Computed values

Compound; Symmetry; Theory; Computed direct gap Eg,dir [eV]
HfZrTiS6; P3m1; r2SCAN+D3(BJ); 0.671
HfPtS₂Se₂; No. 12; evGW@r2SCAN; 1.599